Computed values

isolated neutral Nb–Ru atom pair, lowest state identified, negative values mean the ruthenium end is negative
functional: scalar-relativistic r2SCAN
dipole moment (1.3 Å apart): -1.00 D
dipole moment (1.4 Å apart): -1.09 D
dipole moment (1.5 Å apart): -1.14 D
dipole moment (1.6 Å apart): -0.94 D
dipole moment (1.8 Å apart): -0.95 D
dipole moment (2 Å apart): -1.23 D

gaseous CaEt2
functional: PBE0-D3(BJ)
dipole moment: 4.50 D
HOMO energy: -4.82 eV
calculated HOMO-LUMO gap: 3.41 eV
zero-point energy: 323.1 kJ/mol
standard entropy at 298 K: 399 J/(mol K)
harmonic wavenumber of the strongest infrared band: 461 cm-1

gaseous allyl, name: allyl radical
functional: ωB97M-V without VV10//ωB97X-D3(BJ)
dipole moment: 0.05 D

gaseous V(OH)Cl4
functional: ωB97X-D3(BJ)
dipole moment: 2.01 D

gaseous Rh(CO)3
functional: PBE0-D3(BJ)
dipole moment: 0.52 D
HOMO energy: -6.13 eV
calculated HOMO-LUMO gap: 2.84 eV
zero-point energy: 60.7 kJ/mol
standard entropy at 298 K: 379 J/(mol K)
harmonic wavenumber of the strongest infrared band: 2106 cm-1

isolated neutral La–Bi atom pair, lowest state identified, negative values mean the bismuth end is negative
functional: scalar-relativistic r2SCAN
dipole moment (2.6 Å apart): -6.76 D

gaseous BMe2(OiPr)
functional: PBE0-D3(BJ)
dipole moment: 1.38 D
HOMO energy: -7.98 eV
calculated HOMO-LUMO gap: 7.76 eV
zero-point energy: 463.7 kJ/mol
standard entropy at 298 K: 402 J/(mol K)
harmonic wavenumber of the strongest infrared band: 1390 cm-1

gaseous NCl3
functional: PBE0-D3(BJ)
dipole moment: 0.38 D
HOMO energy: -8.14 eV
calculated HOMO-LUMO gap: 5.02 eV
zero-point energy: 16.9 kJ/mol
standard entropy at 298 K: 296 J/(mol K)
harmonic wavenumber of the strongest infrared band: 687 cm-1